Calculated properties

| formula | system | functional | remark | integrated IR absorption intensity per cell, polarised along the surface normal [km/mol] |
|---|---|---|---|---|
| hydroxylated (101) face of α-cristobalite SiO2 with 4.9 OH nm⁻² present as single silanols | band of the O-H stretch of hydrogen-bonded OH bonded to Si (the lower in wavenumber of 2 such; one mode per cell) at the reacting site after the step O-SiH2I* + H2O → O-SiH2(OH)* + HI (earlier: SiH2I2 binds at O-H and loses I as HI), A_cell = 1.6 nm² | GGA-PBEsol | not checked against measurements; the product may have lower forms | 180 |